Within harmonic transition-state theory on optB88-vdW//rev-vdW-DF2, the TiSi2(111) surface reaction SiHCl3* → SiHCl2* + Cl* (C54 structure, Si-terminated slab, 13.2 at./nm² of preadsorbed F) (1.36 nm² cell) (remark: the same calculation in rev-vdW-DF2 missed its lab check on clean surfaces' barriers; the surface itself rearranges; the layer rearranges into a lower form than its reference; counts from the reactant's rearranged layer; the search may have missed a lower arrangement of the layer; may include a further rebuilding of the surface; the layer is metastable; may be too fast, as any rise to the separated fragments isn't counted; further bonds break past the saddle) is found to have a log10 of the forward rate constant in s⁻¹ at 200 °C of -15.5, a log10 of the forward rate constant in s⁻¹ at 300 °C of -10.7 and a log10 of the forward rate constant in s⁻¹ at 400 °C of -7.3. the reaction Ru(cyclo[C(C(CH3)2)CHCHC(CH3)CHCH])* → Ru* + cyclo[C(C(CH3)2)CHCHC(CH3)CHCH]* on Ru(10-11) was studied in harmonic transition-state theory on rev-vdW-DF2 (remark: this method missed its lab check on barriers; an adsorbate's ring lies on the surface, and has nearly left its metal), where its log10 of the forward rate constant in s⁻¹ at 200 °C equals -1.0, its log10 of the forward rate constant in s⁻¹ at 300 °C equals 1.3 and its log10 of the forward rate constant in s⁻¹ at 400 °C equals 3.0. dissociation of adsorbed SiHCl3 into SiCl3* and H* on Si-terminated TaSi2(10-12) bearing 7.9 CH3 per nm² (1.53 nm² cell) was studied in harmonic transition-state theory on rev-vdW-DF2 (remark: this method missed its lab check on clean surfaces' barriers; the surface itself rearranges; the layer has a lower arrangement that the search missed; the barrier may be too low, as DFT didn't follow the whole path; may be too fast, as any rise to the separated fragments isn't counted), where its log10 of the forward rate constant in s⁻¹ at 200 °C equals 2.6, its log10 of the forward rate constant in s⁻¹ at 300 °C equals 4.4 and its log10 of the forward rate constant in s⁻¹ at 400 °C equals 5.7. the reaction Rh(EtCp)(chd)* → Rh(chd)* + (EtCp)* on Rh(211) precovered with 11.2 H per nm² (1.78 nm² cell, chd: 1,3-cyclohexadiene) was studied in harmonic transition-state theory on optB88-vdW//rev-vdW-DF2 (remark: the same calculation in rev-vdW-DF2 missed its lab check on clean surfaces' barriers; the saddle has no imaginary mode on a rigid slab; an earlier saddle may be higher; may be too fast, as any rise to the separated fragments isn't counted), where its log10 of the forward rate constant in s⁻¹ at 200 °C equals 11.9, its log10 of the forward rate constant in s⁻¹ at 300 °C equals 12.1, its log10 of the forward rate constant in s⁻¹ at 400 °C equals 12.3 and its log10 of the reactive sticking coefficient at 300 °C, neglecting site blocking by the layer equals 0.0. the reaction Zr(CH3)2Cp2* → Zr(CH3)Cp2* + CH3* on Si-terminated ZrSi2(021) (axes c < a < b) was studied in harmonic transition-state theory on RPBE//rev-vdW-DF2 (remark: the saddle is mainly another motion than the bond's breaking), where its log10 of the forward rate constant in s⁻¹ at 200 °C equals 6.4, its log10 of the forward rate constant in s⁻¹ at 300 °C equals 7.5, its log10 of the forward rate constant in s⁻¹ at 400 °C equals 8.3, its log10(k_rev/s⁻¹) at 300 °C, per site at unit coverages equals 3.2 and its log10 of the reactive sticking coefficient at 300 °C equals -12.4. the dissociation of TaF5* into TaF4* and F* on the Al-terminated Al3Ta(110) surface precovered with 17.2 Al atoms/nm² (1.4 nm² cell) was studied in harmonic transition-state theory on RPBE//rev-vdW-DF2 (remark: may be too fast, as any rise to the separated fragments isn't counted; the reactant is unbound in this method, so this means little), where its log10 of the forward rate constant in s⁻¹ at 200 °C equals 7.6, its log10 of the forward rate constant in s⁻¹ at 300 °C equals 8.4 and its log10 of the forward rate constant in s⁻¹ at 400 °C equals 9.0. Within harmonic transition-state theory on rev-vdW-DF2, the reaction Al(C2H5)3* → Al(C2H5)2* + C2H5* on Al-terminated γ-TiAl(110) precovered with 2.9 CH3CH(CH3)O per nm² (1.37 nm² cell) (remark: this method missed its lab check on clean surfaces' barriers; it may split as it lands; the saddle has no imaginary mode on a rigid slab; may be too fast, as any rise to the separated fragments isn't counted) is found to have a log10 of the forward rate constant in s⁻¹ at 200 °C of 9.9, a log10 of the forward rate constant in s⁻¹ at 300 °C of 10.2 and a log10 of the forward rate constant in s⁻¹ at 400 °C of 10.3. the reaction Al(CH3CH(CH2)CH3)3Cl* → Al(CH3CH(CH2)CH3)2Cl* + CH3CH(CH2)CH3* on Al/Cu-terminated θ-CuAl2(101) was studied in harmonic transition-state theory on optB88-vdW//rev-vdW-DF2 (remark: the same calculation in rev-vdW-DF2 missed its lab check on barriers), where its log10 of the forward rate constant in s⁻¹ at 200 °C equals 8.9, its log10 of the forward rate constant in s⁻¹ at 300 °C equals 9.5, its log10 of the forward rate constant in s⁻¹ at 400 °C equals 9.9 and its log10(k_rev/s⁻¹) at 300 °C, per site at unit coverages equals 2.6. the reaction Ir(CH2CHCH2)3* → Ir(CH2CHCH2)2* + CH2CHCH2* on Ir(111) precovered with 5.6 NH per nm² (1.61 nm² cell) was studied in harmonic transition-state theory on r²SCAN+rVV10//rev-vdW-DF2 (remark: the same calculation in rev-vdW-DF2 missed its lab check on clean surfaces' barriers; the layer has a lower arrangement that the search missed; the search may have missed a lower arrangement of the layer; no saddle, and the path may rise further; may be too fast, as any rise to the separated fragments isn't counted), where its log10 of the forward rate constant in s⁻¹ at 200 °C equals 7.3, its log10 of the forward rate constant in s⁻¹ at 300 °C equals 8.1 and its log10 of the forward rate constant in s⁻¹ at 400 °C equals 8.6. the reaction Mo((CH3)3CN)2(N(CH3)2)2* → Mo((CH3)3CN)(N(CH3)2)2* + (CH3)3CN* on Mo(321) precovered with 1.8 (CH3)3CN per nm² (1.67 nm² cell) was studied in harmonic transition-state theory on r²SCAN+rVV10//rev-vdW-DF2 (remark: the same calculation in rev-vdW-DF2 missed its lab check on clean surfaces' barriers; it may split as it lands; may be too fast, as any rise to the separated fragments isn't counted), where its log10 of the forward rate constant in s⁻¹ at 200 °C equals 5.7, its log10 of the forward rate constant in s⁻¹ at 300 °C equals 6.8 and its log10 of the forward rate constant in s⁻¹ at 400 °C equals 7.5. Within harmonic transition-state theory on RPBE//rev-vdW-DF2, the reaction Si3H8* → SiH3SiH2* + SiH3* on Co/Si-terminated CoSi(100) precovered with 3.2 Me-amd per nm² (1.56 nm² cell, Me-amd: N,N'-dimethylacetamidinate) (remark: it may split as it lands; the layer has a lower arrangement that the search missed; the barrier may be far too high, as the path may not begin at the reactant's lowest pose; the barrier may be too low, as DFT didn't follow the whole path; the reactant is unbound in this method, so this means little) is found to have a log10 of the forward rate constant in s⁻¹ at 200 °C of -25.0, a log10 of the forward rate constant in s⁻¹ at 300 °C of -18.9 and a log10 of the forward rate constant in s⁻¹ at 400 °C of -14.5. loss of one H atom from adsorbed CH3CH(CH3)NCCH3 to the surface, forming CH3C(CH3)NCCH3* and H*, on Al-terminated NiAl(100) was studied in harmonic transition-state theory on rev-vdW-DF2 (remark: this method missed its lab check on barriers), where its log10 of the forward rate constant in s⁻¹ at 200 °C equals 4.5, its log10 of the forward rate constant in s⁻¹ at 300 °C equals 5.9, its log10 of the forward rate constant in s⁻¹ at 400 °C equals 6.9 and its log10(k_rev/s⁻¹) at 300 °C, per site at unit coverages equals 7.7. Within harmonic transition-state theory on r²SCAN+rVV10//rev-vdW-DF2, the decomposition of SiBrCl* to SiBr* and Cl* on the Sc/Si-terminated (010) surface of ScSi indexed with c < a < b (remark: the same calculation in rev-vdW-DF2 missed its lab check on barriers; the barrier may be far too high, as the path may not begin at the reactant's lowest pose; the saddle is mainly another motion than the bond's breaking) is found to have a log10 of the forward rate constant in s⁻¹ at 200 °C of 6.3, a log10 of the forward rate constant in s⁻¹ at 300 °C of 7.4 and a log10 of the forward rate constant in s⁻¹ at 400 °C of 8.1. the reaction Sc(acac)3* → Sc(acac)2* + acac* on Al/Sc-terminated Al3Sc(111) precovered with 4.9 CH3 per nm² (2.03 nm² cell, acac: acetylacetonate) was studied in harmonic transition-state theory on r²SCAN+rVV10//rev-vdW-DF2 (remark: the same calculation in rev-vdW-DF2 missed its lab check on clean surfaces' barriers; DFT didn't follow the whole path; may be too fast, as any rise to the separated fragments isn't counted), where its log10 of the forward rate constant in s⁻¹ at 200 °C equals 1.2, its log10 of the forward rate constant in s⁻¹ at 300 °C equals 3.3, its log10 of the forward rate constant in s⁻¹ at 400 °C equals 4.8 and its log10 of the reactive sticking coefficient at 300 °C, neglecting site blocking by the layer equals -5.2. the reaction Co(EtCp)2* → Co(cyclo[C(CHCH3)CHCHCHCH])(EtCp)* + H* on Si-terminated CoSi2(111) precovered with 6.1 Co per nm² (1.49 nm² cell) was studied in harmonic transition-state theory on RPBE//rev-vdW-DF2 (remark: may be too fast, as any rise to the separated fragments isn't counted), where its log10 of the forward rate constant in s⁻¹ at 200 °C equals 8.3, its log10 of the forward rate constant in s⁻¹ at 300 °C equals 9.1, its log10 of the forward rate constant in s⁻¹ at 400 °C equals 9.7 and its log10 of the reactive sticking coefficient at 300 °C equals -9.5. the reaction Ru(C6H6)* → Ru(cyclo[CCHCHCHCHCH])* + H* on Ru/Si-terminated CsCl-type RuSi(110) precovered with 14.4 Si per nm² (0.97 nm² cell) was studied in harmonic transition-state theory on optB88-vdW//rev-vdW-DF2 (remark: the same calculation in rev-vdW-DF2 missed its lab check on clean surfaces' barriers; the surface itself rearranges; the barrier may be too low, as DFT didn't follow the whole path), where its log10 of the forward rate constant in s⁻¹ at 200 °C equals -5.5, its log10 of the forward rate constant in s⁻¹ at 300 °C equals -2.2, its log10 of the forward rate constant in s⁻¹ at 400 °C equals 0.2 and its log10(k_rev/s⁻¹) at 300 °C, per site at unit coverages equals 0.6. the reaction Si(CH3)2(N(C(CH3)(NCH(CH3)2))(CH(CH3)2))* → iPr-amd* + Si(CH3)2* on Co(0001) (iPr-amd: N,N'-diisopropylacetamidinate) was studied in harmonic transition-state theory on optB88-vdW//rev-vdW-DF2 (remark: the same calculation in rev-vdW-DF2 missed its lab check on barriers), where its log10 of the forward rate constant in s⁻¹ at 200 °C equals 6.0, its log10 of the forward rate constant in s⁻¹ at 300 °C equals 7.2, its log10 of the forward rate constant in s⁻¹ at 400 °C equals 8.1 and its log10(k_rev/s⁻¹) at 300 °C, per site at unit coverages equals 3.4. decomposition of adsorbed CHCCHCHCO to adsorbed CHCHCCH and adsorbed CO on the Pt(111) surface was studied in harmonic transition-state theory on optB88-vdW//rev-vdW-DF2 (remark: the same calculation in rev-vdW-DF2 missed its lab check on barriers), where its log10 of the forward rate constant in s⁻¹ at 200 °C equals 7.3, its log10 of the forward rate constant in s⁻¹ at 300 °C equals 8.4, its log10 of the forward rate constant in s⁻¹ at 400 °C equals 9.2 and its log10(k_rev/s⁻¹) at 300 °C, per site at unit coverages equals 4.0. decomposition of adsorbed CHCC to adsorbed CHC and adsorbed atomic carbon on Hf/N-terminated HfN(100) was studied in harmonic transition-state theory on optB88-vdW//rev-vdW-DF2 (remark: the same calculation in rev-vdW-DF2 missed its lab check on barriers; the barrier may be too low, as DFT didn't follow the whole path; a much lower path may exist), where its log10 of the forward rate constant in s⁻¹ at 200 °C equals -8.3, its log10 of the forward rate constant in s⁻¹ at 300 °C equals -4.7, its log10 of the forward rate constant in s⁻¹ at 400 °C equals -2.1 and its log10(k_rev/s⁻¹) at 300 °C, per site at unit coverages equals 4.6. Within harmonic transition-state theory on rev-vdW-DF2, the reaction Al(N(CH3)2)3* + ZrCp2Cl2* → Al(N(CH3)2)3Cl* + ZrCp2Cl* on Al-terminated D023-ZrAl3(110) (remark: this method missed its lab check on barriers) is found to have a log10 k_fwd (s⁻¹ per site, unit coverages) at 200 °C of -1.0, a log10 k_fwd (s⁻¹ per site, unit coverages) at 300 °C of 1.3, a log10 k_fwd (s⁻¹ per site, unit coverages) at 400 °C of 2.9 and a log10(k_rev/s⁻¹) at 300 °C, per site at unit coverages of 1.7. CH2CHN(CH2)CH2* → CH2CHNCH2* + CH2* on Al-terminated Ni2Al3(10-11) was studied in harmonic transition-state theory on optB88-vdW//rev-vdW-DF2 (remark: the same calculation in rev-vdW-DF2 missed its lab check on barriers), where its log10 of the forward rate constant in s⁻¹ at 200 °C equals -1.5, its log10 of the forward rate constant in s⁻¹ at 300 °C equals 1.2, its log10 of the forward rate constant in s⁻¹ at 400 °C equals 3.1 and its log10(k_rev/s⁻¹) at 300 °C, per site at unit coverages equals -8.9. Within harmonic transition-state theory on optB88-vdW//rev-vdW-DF2, Rh(CH2CHCH2)(CO)2* → Rh(CH2CHCH)(CO)2* + H* on a RhAl(110) slab (Al/Rh-terminated) with a preadsorbed H coverage of 7.9 nm⁻² (1.01 nm² cell) (remark: the same calculation in rev-vdW-DF2 missed its lab check on clean surfaces' barriers; may be too fast, as any rise to the separated fragments isn't counted) is found to have a log10 of the forward rate constant in s⁻¹ at 200 °C of -4.4, a log10 of the forward rate constant in s⁻¹ at 300 °C of -1.3, a log10 of the forward rate constant in s⁻¹ at 400 °C of 0.9 and a log10 of the reactive sticking coefficient at 300 °C, neglecting site blocking by the layer of -1.1. Within harmonic transition-state theory on optB88-vdW//rev-vdW-DF2, the surface reaction CH2C(CH)CH2_ads → CH2C(CH)CH_ads + H_ads on RuAl(110), Al/Ru termination (remark: the same calculation in rev-vdW-DF2 missed its lab check on barriers) is found to have a log10 of the forward rate constant in s⁻¹ at 200 °C of 7.1, a log10 of the forward rate constant in s⁻¹ at 300 °C of 8.1, a log10 of the forward rate constant in s⁻¹ at 400 °C of 8.9 and a log10(k_rev/s⁻¹) at 300 °C, per site at unit coverages of 8.3. the reaction Si3H8* → SiH3SiH2SiH2* + H* on Si-terminated PtSi(011) (axes b < a < c) precovered with 15.8 Si per nm² (1.58 nm² cell) was studied in harmonic transition-state theory on RPBE//rev-vdW-DF2 (remark: the search may have missed a lower arrangement of the layer; the reactant is unbound in this method, so this means little), where its log10 of the forward rate constant in s⁻¹ at 200 °C equals 4.2, its log10 of the forward rate constant in s⁻¹ at 300 °C equals 5.5 and its log10 of the forward rate constant in s⁻¹ at 400 °C equals 6.4. the fragmentation COOH(a) → CO(a) + OH(a) on (210)-oriented HfSi with silicon termination (axis convention b < c < a) was studied in harmonic transition-state theory on r²SCAN+rVV10//rev-vdW-DF2 (remark: the same calculation in rev-vdW-DF2 missed its lab check on barriers), where its log10 of the forward rate constant in s⁻¹ at 200 °C equals 10.3, its log10 of the forward rate constant in s⁻¹ at 300 °C equals 10.9, its log10 of the forward rate constant in s⁻¹ at 400 °C equals 11.2 and its log10(k_rev/s⁻¹) at 300 °C, per site at unit coverages equals -0.1. SiH3N(CH3)2* splitting into N(CH3)2* and SiH3* on the (112) facet of tetragonal MoSi2, Si-terminated, with 19.4 Mo per nm² preadsorbed (1.24 nm² cell) was studied in harmonic transition-state theory on optB88-vdW//rev-vdW-DF2 (remark: the same calculation in rev-vdW-DF2 missed its lab check on clean surfaces' barriers; the surface itself rearranges; the layer rearranges into a lower form than its reference; an adsorbed state may be short-lived; it may split as it lands; the barrier may be too high, as the path starts above the reactants' lowest state; the layer rearranges into a higher form than its reference, and a lower one may exist; may be too fast, as any rise to the separated fragments isn't counted), where its log10 of the forward rate constant in s⁻¹ at 200 °C equals -1.8, its log10 of the forward rate constant in s⁻¹ at 300 °C equals 0.8 and its log10 of the forward rate constant in s⁻¹ at 400 °C equals 2.6. the surface reaction SiHCl3(ads) → SiHCl2(ads) + Cl(ads) on NiSi(111) (Ni/Si termination, Ni precoverage 7.8 nm⁻²) (1.16 nm² cell) was studied in harmonic transition-state theory on r²SCAN+rVV10//rev-vdW-DF2 (remark: the same calculation in rev-vdW-DF2 missed its lab check on clean surfaces' barriers; an adsorbed state may be short-lived; it may split as it lands; only an estimate, as no saddle converged), where its log10 of the forward rate constant in s⁻¹ at 200 °C equals 10.6, its log10 of the forward rate constant in s⁻¹ at 300 °C equals 10.9 and its log10 of the forward rate constant in s⁻¹ at 400 °C equals 11.1. the reaction AlCpCl* → Al(Cp)* + Cl* on Al/Ir-terminated IrAl(110) was studied in harmonic transition-state theory on rev-vdW-DF2 (remark: this method missed its lab check on barriers; an adsorbate's ring lies on the surface, and has nearly left its metal), where its log10 of the forward rate constant in s⁻¹ at 200 °C equals 1.6, its log10 of the forward rate constant in s⁻¹ at 300 °C equals 3.9 and its log10 of the forward rate constant in s⁻¹ at 400 °C equals 5.5. the reaction Ta((CH3)3CN)(N(CH3)2)2(NH2)* → Ta((CH3)3CN)(N(CH3)2)2(NH)* + H* on N-terminated ε-TaN(10-11) was studied in harmonic transition-state theory on rev-vdW-DF2 (remark: this method missed its lab check on barriers), where its log10 of the forward rate constant in s⁻¹ at 200 °C equals 3.5, its log10 of the forward rate constant in s⁻¹ at 300 °C equals 5.2 and its log10 of the forward rate constant in s⁻¹ at 400 °C equals 6.4. Within harmonic transition-state theory on optB88-vdW//rev-vdW-DF2, the splitting of surface-bound MoNBr2 into surface-bound MoBr2 and one nitrogen adatom on the (001) face of beta-Mo2N terminated by molybdenum and nitrogen (remark: the same calculation in rev-vdW-DF2 missed its lab check on barriers; a lower path, on which other bonds change too, may exist; a much lower path may exist) is found to have a log10 of the forward rate constant in s⁻¹ at 200 °C of 0.1, a log10 of the forward rate constant in s⁻¹ at 300 °C of 2.4, a log10 of the forward rate constant in s⁻¹ at 400 °C of 4.0 and a log10(k_rev/s⁻¹) at 300 °C, per site at unit coverages of 1.1. Within harmonic transition-state theory on r²SCAN+rVV10//rev-vdW-DF2, the reaction AlH3(N(CH3)3)* → AlH3* + N(CH3)3* on Al/Co-terminated CoAl(110) precovered with 6.6 CO per nm² (0.91 nm² cell) (remark: the same calculation in rev-vdW-DF2 missed its lab check on clean surfaces' barriers; no saddle, and the path may rise further; the slab's lower magnetic state isn't used; may be too fast, as any rise to the separated fragments isn't counted) is found to have a log10 of the forward rate constant in s⁻¹ at 200 °C of -1.2, a log10 of the forward rate constant in s⁻¹ at 300 °C of 1.5, a log10 of the forward rate constant in s⁻¹ at 400 °C of 3.3 and a log10 of the reactive sticking coefficient at 300 °C, neglecting site blocking by the layer of 0.0. Within harmonic transition-state theory on rev-vdW-DF2, cyclo[CH(SiH3)CHCHCHCH]* → cyclo[CH(SiH2)CHCHCHCH]* + H* on Si/Ti-terminated Ti5Si3(0001) (remark: this method missed its lab check on barriers; the program warned about an electronic state; it probably has a faster way to split) is found to have a log10 of the forward rate constant in s⁻¹ at 200 °C of 9.4, a log10 of the forward rate constant in s⁻¹ at 300 °C of 10.0, a log10 of the forward rate constant in s⁻¹ at 400 °C of 10.5, a log10(k_rev/s⁻¹) at 300 °C, per site at unit coverages of -1.2 and a log10 of the reactive sticking coefficient at 300 °C of 0.0.